First-principles data

PW91 gives RuCoNiSi6 (P3m1) a density of states within about 0.2 eV of the Fermi level of 0.381 states/eV per atom.
DFT-PBEsol predicts that Cu4In3GaO8 (P-3m1) (+1.5% biaxial strain in the (0001) plane, other dimensions held) (remark: doubtful: the gap is so narrow that the bands may be inverted) has a mean electron mass of 0.47 electron masses.